Calculated properties

Ag5Pd6Mg (Cmmm) by r2SCAN meta-GGA -> real dielectric function ε_1(633 nm) -5.0, imaginary part of the dielectric function at 633 nm 15
Mo5Ta3 (Immm) by r2SCAN meta-GGA -> real dielectric function ε_1(633 nm) -2.9, imaginary part of the dielectric function at 633 nm 26
GaHgTi4N2 (P-6m2) by r2SCAN meta-GGA -> real dielectric function ε_1(633 nm) -0.13, imaginary part of the dielectric function at 633 nm 21
Zn3Au4CaSr2 (P-4m2) by r2SCAN meta-GGA -> real dielectric function ε_1(633 nm) -11, imaginary part of the dielectric function at 633 nm 13
SrCu6Sb2 (P4/mmm) by r2SCAN meta-GGA -> real dielectric function ε_1(633 nm) -3.5, imaginary part of the dielectric function at 633 nm 12
PdNb6Ta (I4/mmm) by r2SCAN meta-GGA -> real dielectric function ε_1(633 nm) -14, imaginary part of the dielectric function at 633 nm 29
BiRh4Sb12 (Im-3) by r2SCAN meta-GGA -> real dielectric function ε_1(633 nm) 14, imaginary part of the dielectric function at 633 nm 25
KLi2Au2As2 (R-3m) by r2SCAN meta-GGA -> real dielectric function ε_1(633 nm) 2.1, imaginary part of the dielectric function at 633 nm 7.8
Zn3TiHf2 (P4/mmm) by r2SCAN meta-GGA -> real dielectric function ε_1(633 nm) 0.40, imaginary part of the dielectric function at 633 nm 26
MnW8 (I4/mmm) by r2SCAN meta-GGA -> real dielectric function ε_1(633 nm) -1.6, imaginary part of the dielectric function at 633 nm 24
Au5Ba2Si2 (P4/mmm) by r2SCAN meta-GGA -> real dielectric function ε_1(633 nm) -2.2, imaginary part of the dielectric function at 633 nm 9.8
Mg2IrZn6 (P42/mnm) by r2SCAN meta-GGA -> real dielectric function ε_1(633 nm) -16, imaginary part of the dielectric function at 633 nm 23
Al3NiMg3Ge2 (P-62m) by r2SCAN meta-GGA -> real dielectric function ε_1(633 nm) 11, imaginary part of the dielectric function at 633 nm 37
MgPt6Cu (Fm-3m) by r2SCAN meta-GGA -> real dielectric function ε_1(633 nm) -18, imaginary part of the dielectric function at 633 nm 21
Ag3MgCa2 (P-3m1) by r2SCAN meta-GGA -> real dielectric function ε_1(633 nm) -15, imaginary part of the dielectric function at 633 nm 5.3
GaIr2Mg2 (P4/mbm) by r2SCAN meta-GGA -> real dielectric function ε_1(633 nm) 14, imaginary part of the dielectric function at 633 nm 18